Simulation summary

Q: What does PBE+D3(BJ) give for an isolated sheet of trigonal hafnia in P-3m1, No. 164 (1 layer)?
A: The cleavage energy is 0.3 J m⁻².

Task: estimate the PBEsol+D3 result for an isolated sheet of monoclinic Bi2Sb2Se3Te3 in C2/m, No. 12 (2 layers) (remark: doubtful: it includes the strain energy of another functional's geometry).
Answer: cleavage energy 0.6 J m⁻²

Task: estimate the rev-vdW-DF2 result for an isolated sheet of 3R-molybdenum ditelluride (1 layer).
Answer: cleavage energy 0.4 J m⁻²

Q: What does PBE+D3(BJ) give for an isolated sheet of tetragonal indium(III) antimonide in P4/nmm, No. 129 (2 layers)?
A: The cleavage energy is 0.9 J m⁻².

Task: estimate the MACE-MPA-0+D3(BJ) (machine-learned potential) result for an isolated sheet of monoclinic W4S5Se3 in Cm, No. 8 (2 layers).
Answer: cleavage energy 0.5 J m⁻²

Task: estimate the MACE-MPA-0+D3(BJ) (machine-learned potential) result for an isolated sheet of 3R-indium monoselenide (1 layer).
Answer: cleavage energy 0.3 J m⁻²

Task: estimate the rev-vdW-DF2 result for an isolated sheet of orthorhombic germanium monoselenide (2 layers).
Answer: cleavage energy 0.5 J m⁻²

Q: What does DFT (LDA) give for an isolated sheet of rhombohedral WSTe in R3m, No. 160 (1 layer)?
A: The cleavage energy is 0.4 J m⁻².

Q: What does PET-MAD-S 1.6 (machine-learned potential) give for an isolated sheet of hexagonal LiC12 (lithium carbide) in P6/mmm, No. 191 (2 layers) (remark: doubtful: it includes the strain energy of another functional's geometry)?
A: The cleavage energy is 0.2 J m⁻².

Q: What does PET-OMat-S+D3(BJ) (machine-learned potential) give for an isolated sheet of monoclinic Mo2S2SeTe in Cm, No. 8 (2 layers)?
A: The cleavage energy is 0.6 J m⁻².

Task: estimate the r2SCAN+D3(BJ) result for an isolated sheet of orthorhombic zirconium pentatelluride in Cmcm, No. 63 (2 layers) (remark: doubtful).
Answer: cleavage energy 0.3 J m⁻²

Q: What does PET-OMAD-S+D3(BJ) (machine-learned potential) give for an isolated sheet of monoclinic hafnium trisulfide in P2_1/m, No. 11 (3 layers)?
A: The cleavage energy is 0.6 J m⁻².